[transition-state theory on ωB97M-V//r2SCAN+rVV10] amorphous SiO₂ surface with an OH density of 4.1 nm⁻², reaction [C4H10O2Si]H* + HfCp(NMe2)3 → [C4H10O2Si]Hf(C5H5)(NMe2)2* + HNMe2 (HfCp(NMe2)3 = (cyclopentadienyl)tris(dimethylamido)hafnium) at a full inhibitor layer of butyltrihydroxysilane (bound by Si(nBu)(OH)3 + H* → SiC4H11O2* + H2O; 2.8 per nm²), supercell area 1.45 nm², p_gas = 10 Pa (remark: not checked against measurements; from a constrained structure, not a true saddle; one patch of a glass that a learned potential made; the slab has a lower form; the true top may be higher; with estimated vibrations): Arrhenius activation energy of the reaction from the adsorbed state at 250 °C = 0.62 eV, log10 of the rate constant from the adsorbed state in s⁻¹ at 250 °C = 4.3, decadic logarithm of the reverse reaction rate constant, k in s⁻¹, at 250 °C = -0.9, log10 of the reactive uptake coefficient at 250 °C = -5.0
[transition-state theory on r2SCAN+rVV10] amorphous Si3N4 with 4.3 NH2 and 4.3 NH per nm², carrying the product of N-H* + Mo(NMe2)4 → N-Mo(NMe2)3* + HNMe2, reaction Mo(NMe2)3* + H2 → MoH(NMe2)2* + HNMe2, 1.16 nm² cell, gas at 10 Pa (remark: not checked against measurements; its edge-sharing tetrahedra may be unusually reactive; one patch of a glass that a learned potential made; the reference surface relaxed to a lower form; the slab has a lower form): Arrhenius activation energy of the reaction from the adsorbed state at 250 °C = 1.00 eV, log₁₀ of the Arrhenius prefactor for the surface reaction starting from the adsorbed state, in s⁻¹, at 250 °C = 13.2, log10 of the rate constant from the adsorbed state in s⁻¹ at 250 °C = 3.6, log10 of the reactive uptake coefficient at 250 °C = -11.9